{"compound": "Rb2La2PuO6", "space_group": "C2/m", "method": "r²SCAN", "electron effective mass [m0]": 4.90}
{"compound": "Li2CaCdCl6", "space_group": "R3", "method": "r²SCAN", "electron effective mass [m0]": 0.73}
{"compound": "CsTl(BH4)2", "space_group": "R-3m", "method": "r²SCAN", "electron effective mass [m0]": 1.20}
{"compound": "Li(NH3)2Br", "space_group": "C2/c", "method": "r²SCAN+rVV10", "electron effective mass [m0]": 0.47}
{"compound": "AgInF5", "space_group": "Immm", "method": "r²SCAN", "electron effective mass [m0]": 2.90}
{"compound": "BaHg2(BO3)2", "space_group": "P-1", "method": "r²SCAN", "electron effective mass [m0]": 0.78}
{"compound": "YVNi2Sn2", "space_group": "Pmn21", "method": "r²SCAN", "electron effective mass [m0]": 1.30}
{"compound": "C14H12BBrF4O2", "space_group": "P-1", "method": "r²SCAN+rVV10", "electron effective mass [m0]": 20.00}
{"compound": "SrCa2CdF8", "space_group": "Pmmm", "method": "r²SCAN", "electron effective mass [m0]": 0.68}
{"compound": "KTl2TaSe4", "space_group": "I-42m", "method": "r²SCAN+rVV10", "electron effective mass [m0]": 1.40}
{"compound": "MnInTiSe3", "space_group": "P21/m", "method": "r²SCAN", "electron effective mass [m0]": 2.00}
{"compound": "Ba5Bi2O2", "space_group": "P4/mmm", "method": "HSE06 with spin–orbit coupling", "electron effective mass [m0]": 0.18}